Calculated properties

[harmonic transition-state theory on RPBE//rev-vdW-DF2] elementary step CH2NH2* → CHNH2* + H* at the Al/Ni-terminated (110) surface of NiAl: 200 °C forward rate constant, log10(k/s⁻¹) = 5.1, 300 °C forward rate constant, log10(k/s⁻¹) = 6.4, 400 °C forward rate constant, log10(k/s⁻¹) = 7.3, log10 of the backward rate constant in site⁻¹ s⁻¹ at 300 °C and unit coverages = 9.2
[RPBE//rev-vdW-DF2] CHCHCHCHCCHC(ads) → CCHCHCHCCHC(ads) + H(ads) on the Ru(10-11) surface (remark: not checked against measurements): ΔE of reaction with adsorbates at infinite separation = -0.68 eV
[r2SCAN meta-GGA] Ga2O3 in the amorphous phase, O atom (bonded to 3 Ga; 1.89 Å from the defect) at an O vacancy (charge 0; the missing O was bonded to 3 Ga; nearest metals Ga at 1.3 Å, Ga at 1.8 Å, Ga at 1.9 Å, Ga at 3.2 Å and Ga at 3.4 Å) (remark: not checked against measurements; a learned potential made the glass; includes a lasting rearrangement of the glass; with the core hole its sign may differ): initial-state O 1s core-level shift (CLS) from the mean O binding energy in the defect-free film = 0.07 eV, defect-induced initial-state shift in the O 1s binding energy of the same atom = 0.23 eV
[RPBE//r²SCAN+rVV10] OH/H-terminated GaAs(110), with one OH per surface Ga and one H per surface As, reaction O-H* + HfCl4 → O-HfCl3* + HCl (first ligand exchange), 1.35 nm² surface cell (remark: r2SCAN+rVV10 missed its lab check on barriers): activation barrier from the adsorbed state = 0.57 eV, energy of the transition state above the separated reactants = 0.36 eV, ΔE‡_rev (adsorbed products) = 0.09 eV, maximum uphill energy along the full pathway through desorption, from any state to any later one = 0.57 eV
[r²SCAN on r²SCAN+rVV10 geometries] bare RuAl(110), C atom (in C6H18N3Sn; bonded to 3 H and N; C-N 1.44 Å; one of 5 alike) of reacted Sn(NMe2)4 (split into C6H18N3Sn (on Al and Ru) and C2H6N (on Al and Ru)), coverage 1.00 per nm² (remark: other products may be lower): Bader effective charge of carbon in the ground state = 0.36 e, Bader charge of C with the core hole (hole charge included) = -0.74 e, Bader electron gain ΔN of the adsorbate in response to core ionization (overestimates the transferred charge) = 0.55, initial-state ΔBE(C 1s) range across like atoms (max − min) = 0.19 eV
[HSE06 ΔSCF on r²SCAN+rVV10 geometries] Si0.5Ge0.5(100) with every Si–Ge dimer saturated by OH (on Si) and H (on Ge), adjacent dimers in a row oppositely oriented, C atom (in C6H18HfN3; bonded to 3 H and N; one of 6 alike) of the adsorbed product of the step O-H* + Hf(NMe2)4 → O-Hf(NMe2)3* + HNMe2, surface concentration Γ = 0.82 nm⁻² (remark: not checked against measurements; one random arrangement of the alloy; the product may have lower forms): C 1s binding energy minus that of C bonded to 3 H and one N in Hf(NMe2)4 gas = -0.65 eV
[RPBE-D3//r²SCAN+rVV10] AlHMe2 adsorbed on Si(100)-(2×1), with one H on each dimer atom, coverage 0.85 per nm², reacted: 1 of its H on 1 Si, its Al on 1 Si, inserted into a surface bond, and in the surface 1 Si-Si bond opened (remark: not checked against measurements; counts from the monomer, though the vapour can be largely dimers; other products may be lower): adsorption energy with surface reaction, referenced to the gas-phase molecule (exothermic negative) = -0.77 eV
[B2GP-PLYP-D3(BJ)//ωB97X-D3(BJ)] gas-phase dissociative attachment (e + SiOCl(OH) → OH + SiOCl⁻) (remark: not checked against measurements): thermodynamic threshold energy at 0 K = 2.11 eV
[harmonic transition-state theory on optB88-vdW//rev-vdW-DF2] elementary step Ti(NH)F* → TiF* + NH* on TiN(100) with mixed N/Ti termination (remark: the same calculation in rev-vdW-DF2 missed its lab check on barriers): 200 °C forward rate constant, log10(k/s⁻¹) = -16.0, 300 °C forward rate constant, log10(k/s⁻¹) = -10.9, 400 °C forward rate constant, log10(k/s⁻¹) = -7.3, log10 of the backward rate constant in site⁻¹ s⁻¹ at 300 °C and unit coverages = 9.1
[PBE0-D3(BJ)//ωB97X-D3(BJ)] reaction CHClI2(g) → CHI2(g) + Cl(g) (remark: not checked against measurements): 0 K bond dissociation energy = 3.05 eV
[r²SCAN ΔSCF on r²SCAN+rVV10 geometries] clean amorphous InGaZnO4 surface, surface Zn atom (bonded to 4 O; 1.8 Å below the adsorbate-free surface's top heavy atom) beside intact adsorbed RuCp2, surface concentration Γ = 0.86 nm⁻² (remark: its lab check passed, but had no case like this; one small patch, and a learned potential made the glass; a bond of the surface opens): binding energy offset of the zinc 2p3/2 photoemission peak from the substrate's own peak = 0.30 eV, Zn 2p3/2 BE shift from the substrate line (initial-state part only) = 0.23 eV, final-state component of the Zn 2p3/2 CLS (referenced to the substrate line) = 0.07 eV
[ωB97M-V//ωB97X-D3(BJ)] the gas-phase dissociative electron attachment e⁻ + GeMe2Cl → GeMeCl + CH3⁻ (remark: not checked against measurements): thermodynamic threshold energy at 0 K = 1.61 eV